Calculated properties

Mg5AuIn (space group P4/mmm, tetragonal), recoil-free γ-ray resonance absorption by gold-197 by r2SCAN -> quadrupole splitting (Au) 0.65 mm/s, field gradient Vzz (Au) 6.12 ×10²¹ V/m², field gradient's asymmetry (Au) 0.00
AlxCo1−xP (x = 0.867) (space group F-43m, cubic), random solid solution by r2SCAN -> mixing energy 69.6 meV/atom, interaction parameter 1.205 eV per shared site, net spin moment 0.10 μB/atom, volume above Vegard's law 1.4 %